According to ωB97M-V//r2SCAN+rVV10, SnH₄ on hydroxylated α-Al₂O₃(0001) with 15.3 bridging OH per nm² (coverage 0.73 per nm², intact) (remark: not checked against measurements) has a binding energy to the surface (negative if bound) of -0.43 eV. According to PBE0-D3(BJ)//ωB97X-D3(BJ), the pre-reaction complex for the gas-phase abstraction reaction GaF₃ + H → GaF₂ + HF (doublet) (remark: not checked against measurements) has a ΔH(298 K) relative to separated reactants of -11.4 kJ mol⁻¹. According to r2SCAN on r2SCAN+rVV10 geometries, one He atom in amorphous SiO₂ (OH/Si = 1/6, modeled as Si₃₆O₇₅H₆) (at one cell's bottleneck, in a ring of 7 Si and 7 O atoms, centred 2.19 Å from the nearest atom of the undisturbed glass, closest contact He to O 2.42 Å) (remark: not checked against measurements; the glass is a bond-switching model) has a bottleneck energy of the easiest permeation path through the glass, relative to the permeant in vacuum of 0.21 eV and an E_a for diffusion (highest transition state on the easiest route through the glass vs. the most stable site) of 0.21 eV. At the binary-encounter-Bethe (BEB) theory on Hartree-Fock orbitals with an ωB97M-V threshold level, gaseous Se(SH) (name: (sulfanyl)selenium) (remark: not checked against measurements) shows an electron-impact ionisation rate coefficient for Maxwellian electrons at kT = 2 eV of 3.9e-16 m³/s, an electron-impact ionisation rate coefficient for Maxwellian electrons at kT = 3 eV of 2.8e-15 m³/s, an electron-impact ionisation rate coefficient for Maxwellian electrons at kT = 5 eV of 1.6e-14 m³/s and an electron-impact ionisation rate coefficient for Maxwellian electrons at kT = 10 eV of 6.9e-14 m³/s. At the r2SCAN with semicore states level, an O atom (bonded to 1 Ga and 2 Zn at 1.83 to 1.99 Å) in amorphous InGaZnO4 of low density (4.75 g/cm³) (defect-free, quenched sample 8) (remark: such values missed their lab check; a learned potential made the glass; the sign means little, as η is near 1) shows a C_Q (e²qQ/h) of ¹⁷O of 5.00 MHz. At the DD-RSH-CAM level, chlorine at an interstitial site in B-ditantalum pentoxide (remark: this charge state isn't settled) shows a d_NN(Cl–O) at q = +5 of 1.48 Å, a d_NN(Cl–O) at q = +3 of 1.56 Å, a d_NN(Cl–O) at q = +1 of 1.68 Å and a d_NN(Cl–O) at q = -1 of 2.45 Å. According to r2SCAN+rVV10//rev-vdW-DF2, *CHOH → *COH + *H over Rh(111) (remark: not checked against measurements; the slab's lower magnetic state isn't used) has a reaction energy at infinite separation of the adsorbed species of -1.01 eV. According to r2SCAN ΔSCF on r2SCAN+rVV10 geometries, a B atom (bonded to 3 Cl, and to N of the surface) of intact adsorbed BCl3 on bare β-Si₃N₄ (0001) surface (coverage 0.67 per nm²) (remark: not checked against measurements; the surface is metastable, as it has a lower form; at best metastable, as a reacted form is lower; less sure, as electrons probably drifted into a level that the hole pulls down) has a XPS chemical shift of B 1s vs. B bonded to 3 Cl in BCl₃(g) of -0.34 eV and an electronic relaxation part of the boron 1s XPS shift, referenced to B attached to 3 Cl in BCl₃ vapour of -1.68 eV. At the rev-vdW-DF2 level, SiCl₃I adsorbed on the Ni/Si termination of NiSi(111) (remark: this method missed its lab check) shows a ΔE_ads (negative for stable adsorption) of -0.57 eV and an E_f (vs. HCl(g), SiH₄(g), HI(g), H₂(g)) of -3.57 eV. At the scalar-relativistic r2SCAN level, a single gas-phase pair of neutral Y and In atoms (lowest electronic state found, spin-unrestricted) shows a N↑ − N↓ at 2.2 Å separation of 2. At the r²SCAN level, the W(110)/TiN(001)/W(110) stack (bcc W, 4 atomic planes of rocksalt TiN) (listed from the bottom up, matched at 15:12:15 surface cells, strained by up to 2.2%, each crystal's close-packed rows turned from the last one's by 8° then 8°) (remark: this method missed its lab check; an idealized interface) shows a W_adh (TiN/upper W) of 2.38 J m⁻². According to rev-vdW-DF2, the reaction CHCHCC* → CHCC* + CH* on Cu(111) (remark: not checked against measurements) has a reaction energy at infinite separation of the adsorbed species of 1.60 eV.